With DD-PBE0 on HSE06 geometries, we obtain for a Tc atom occupying a Ga lattice site in gallium nitride (charge +2, spin 1, about C3v symmetry, nucleus: Ga with 4 N at 1.94 to 1.95 Å, 5.24 Å from the atom with the most spin) (remark: the isotropic part lacks core polarization) an isotropic hyperfine parameter a(⁶⁹Ga) of -1.06 MHz and a Ga-69 dipolar hyperfine constant A_dip (A∥ = A_iso + 2A_dip) of 0.14 MHz.